First-principles data

* lithium manganate (LiMn₂O₄) (space group #74): r2SCAN+U Li-induced volumetric strain with respect to the empty framework 7.3 %, average voltage for complete lithium deintercalation 3.89 V, mean binding energy E_b of the Li atoms 3.89 eV, decomposition energy after full lithium extraction (negative if stable) 67 meV atom⁻¹, largest linear strain after removal of all lithium 7.4 %
* palladium monocarbide (PdC) (space group #63): r2SCAN+rVV10 enthalpy of formation 0.6 eV atom⁻¹
* KBaLaTi₂ReO₉ (space group #99): r2SCAN+U bulk modulus 189 GPa
* Na₂Mn₂Si₂O₇ (space group #14): r2SCAN+U density ρ 3.23 g cm⁻³, formation energy ΔE_cp relative to the most competing phases 3 meV atom⁻¹
* Ni₂MoO₅ (space group #141): r²SCAN largest local moment 1.55 μB, saturation magnetic polarisation J_s 0.00 T, E(lowest non-FM order) − E(FM) -53 meV per magnetic atom
* La2CeTh4O13 (space group P1): r²SCAN bulk modulus 166 GPa
* Ni₃Mo₂N₄ (space group #166): r²SCAN largest local moment 1.35 μB, E(lowest non-FM order) − E(FM) -54 meV per magnetic atom
* Ba₂Sn₂Te (space group #166): r²SCAN mean atomic volume 39 Å³ per atom
* Cd₂CoO₄ (space group #70): HSE06 computed E_g 2.5 eV
* HoRuB2 (space group Pnma): r²SCAN (remark: 4f moments left out) total magnetic moment per atom 0.0 μB/atom
* TbInSiO₅ (space group #14): r²SCAN density ρ 6.58 g cm⁻³, formation energy ΔE_cp relative to the most competing phases 21 meV atom⁻¹
* InSbTe₃ (space group #11): r2SCAN+rVV10 total magnetic moment per atom 0.0 μB/atom